Task: estimate the GGA-PBEsol result for tetragonal sodium copper oxide NaCuO (No. 139).
Answer: electron effective mass 0.61 mₑ

Q: What does GFN1-xTB (tight binding) give for rhombohedral SnSi6C7 (No. 160) (-2% biaxial strain parallel to (11-20))?
A: The electron effective mass is 0.67 mₑ.

Q: What does GGA-PBEsol give for a sheet of Ga3As3H2?
A: The electron effective mass is 0.09 mₑ.

Q: What does WC give for monoclinic sodium silver bromide NaAg4Br5 (No. 12) (+2.4% biaxial strain in (001), no Poisson relaxation)?
A: The electron effective mass is 0.21 mₑ.

Task: estimate the DFT-LDA result for wurtzite magnesium telluride (No. 186) (uniaxial strain ε = +3% along [1-100]).
Answer: electron effective mass 0.16 mₑ

Task: estimate the r²SCAN+rVV10 result for tetragonal TaSbO5 (No. 107).
Answer: electron effective mass 0.95 mₑ

Task: estimate the PW91 result for orthorhombic ordered Mg0.5Zn0.5S0.75Se0.25 (No. 38) (+1% biaxial strain parallel to (100)).
Answer: electron effective mass 0.19 mₑ

Task: estimate the GGA-PBEsol result for monoclinic ordered Si0.25Ge0.75O2 (No. 5) (uniaxial strain ε = -1% along [010]).
Answer: electron effective mass 0.50 mₑ